Calculations on Ta$_4$GeC$_3$ (space group No. 215) with PET-OMAD-S (machine-learned potential) yield a frequency of the lowest Γ-point optical mode (negative values denote imaginary frequencies) of 77.20 cm⁻¹.
With PET-OMAD-S (machine-learned potential), we obtain for Ta2ZnSn (space group Pmmm) a frequency of the lowest Γ-point optical mode (negative values denote imaginary frequencies) of 13.86 cm⁻¹.
With PBE, we obtain for GaAlAsSb (space group P3m1) (+1.6% uniaxial strain along [0001], other dimensions held) a frequency of the lowest Γ-point optical mode (negative values denote imaginary frequencies) of 54.50 cm⁻¹.
Calculations on CuAu-ordered Ga2SbAs (space group P-4m2) (+0.75% biaxial strain in the (100) plane) with PET-OMAD-S+D3(BJ) (machine-learned potential) yield a frequency of the lowest Γ-point optical mode (negative values denote imaginary frequencies) of 65.65 cm⁻¹.
With vdW-DF-cx, we obtain for Cs$_3$NbO$_8$ (space group No. 121) a frequency of the lowest Γ-point optical mode (negative values denote imaginary frequencies) of 38.37 cm⁻¹.
With PET-MAD-S 1.6 (machine-learned potential), we obtain for MgGeN2 (space group P3m1) a frequency of the lowest Γ-point optical mode (negative values denote imaginary frequencies) of 172.1 cm⁻¹.
With PET-OMAD-S (machine-learned potential), we obtain for CsCl (space group No. 221) (-1.5% equibiaxial strain in (110)) a frequency of the lowest Γ-point optical mode (negative values denote imaginary frequencies) of 88.23 cm⁻¹.
With LDA, we obtain for Ge4SSe3 (space group P4/mmm) a frequency of the lowest Γ-point optical mode (negative values denote imaginary frequencies) of -96.77 cm⁻¹.
With PBEsol, we obtain for GaAlCO (space group No. 156) (uniaxial [0001] strain of +1.2%) a frequency of the lowest Γ-point optical mode (negative values denote imaginary frequencies) of 152.3 cm⁻¹.
With GFN1-xTB (tight binding), we obtain for GeSi$_3$ (space group No. 42) (-1.5% uniaxial deformation along [001], cell otherwise fixed) a frequency of the lowest Γ-point optical mode (negative values denote imaginary frequencies) of 97.91 cm⁻¹.
Calculations on Lu$_2$Si$_2$O$_7$ (space group No. 12) with PBE yield a frequency of the lowest Γ-point optical mode (negative values denote imaginary frequencies) of 87.69 cm⁻¹.
Calculations on InGa$_2$NSb$_2$ (space group No. 119) with PET-MAD-S 1.6 (machine-learned potential) yield a frequency of the lowest Γ-point optical mode (negative values denote imaginary frequencies) of 15.55 cm⁻¹.